Ce$_{2}$FeSb$_{4}$ [P$\bar{4}$m2] / r2SCAN / total magnetic moment per atom: 0.00 μB per atom
Lu3BBi [Pm-3m] / r2SCAN / shear modulus G: 57 GPa / Young's modulus (Y): 135 GPa